crystal  space group  system  method  remark  result
Cu1 Ga1 O8 W2  P2, monoclinic  -  PET-OMat-S+D3(BJ) (machine-learned potential)  without LO-TO splitting  highest optical phonon frequency at Γ 826 cm-1
Ti2N2S  Cmc21  -  PBEsol  doubtful  directionally averaged hole effective mass (harmonic mean) 1.544 m_e
Mn2 O7 Sr4  Cmce, orthorhombic  -  PBE+U  -  enthalpy of formation -2.75 eV per atom
Hf1 S1 Se1  -  2D slab  r²SCAN  doubtful  IP 5.98 eV
HfFe2  Fd-3m  spins alternating (001) planes  PBE  -  theoretical electronic band gap 0.00 eV
T-La$_{2}$CuO$_{4}$  I4/mmm, tetragonal  uniaxial [001] strain of +1%  LDA  -  theoretical electronic band gap 0.00 eV
Al8 Co4 Sc1  I4/mmm, tetragonal  -  PET-OMat-S (machine-learned potential)  -  enthalpy of formation -0.51 eV per atom
Ba3ZrSn2O9  P4/mmm  -  PBE  -  theoretical electronic band gap 1.59 eV